{"formula": "CoPdSi2", "sg": "P21, #4", "case": "+3% biaxial strain in the (100) plane", "xc": "GGA-PBE", "mean density of states in a window of roughly ±0.2 eV centred on EF [states/eV per atom]": 0.433, "strain energy Es [meV atom⁻¹]": 13.74, "average of the two in-plane principal stresses (tension taken as positive) [GPa]": 5.532}